Simulation summary

crystal	symmetry	system	functional	remark	result	experiment
Sc$_{2}$BaSi$_{3}$O$_{10}$	P2$_{1}$/m, #11	-	an optimally tuned hybrid (PBE-based, with a spin-orbit correction)	-	computed energy difference ΔE$_{g}$ between the smallest direct and fundamental band gaps using the optimally tuned (OT) hybrid 0.00 eV	-
α-gallium	-	(131) surface plane	r2SCAN meta-GGA	-	surface energy per unit area 0.82 J/m^2	Ga (Cmce): mean surface energy 0.767 J/m² (283 to 293 K)
famatinite-type GaIn$_{3}$As$_{4}$	-	(102) surface plane	r2SCAN meta-GGA	on (102), next to As and In	r2SCAN H$_{2}$(g) dissociative chemisorption barrier 0.934 eV; DFT-r2SCAN energy of side-by-side H$_{2}$ dissociation products 0.12 eV; transition-state (TS) energy for H$_{2}$ splitting at the r2SCAN level 0.93 eV	-
bismuth osmium oxide (Bi$_{6}$OsO$_{12}$)	R$\bar{3}$, #148	-	r2SCAN meta-GGA	-	formation energy from the elements -1.25 eV/atom	-
PbPo	Fm-3m	(100) surface	r²SCAN+rVV10	-	IP 4.61 eV	-
Ba8Bi15AsO48	P312	-	r2SCAN meta-GGA	-	average volume per atom 17.3 A^3/atom	-
NiHg$_{7}$Cs$_{8}$H$_{8}$F$_{48}$	Cm, #8	-	r2SCAN meta-GGA	-	magnetic moment per atom 0.00 μB/atom	-
YAlTeO6	P-31c	-	r2SCAN meta-GGA	-	modulus of rigidity 86 GPa; Young's modulus E 220 GPa	-
intermetallic SrIn$_{2}$Bi$_{2}$	P6$_{3}$/mmc, #194	-	r2SCAN meta-GGA	-	B$_{0}$ 35 GPa	-
barium calcium telluride (BaCaTe$_{4}$)	P4/nbm, #125	-	r²SCAN+rVV10	-	formation energy from the elements -1.33 eV/atom	-
Al$_{4}$Si$_{2}$O$_{9}$HF$_{3}$	Pc, #7	-	r2SCAN meta-GGA	-	average volume per atom 9.1 A^3/atom	-
Tl2HgSnSe4	I-42m	-	r²SCAN+rVV10	-	mass density 7.73 g/cm³; energy above the convex hull of competing phases -13 meV/atom; E$_{coh}$ 2.88 eV/atom	density 7.7871 g/cm³ (tetragonal, X-ray density)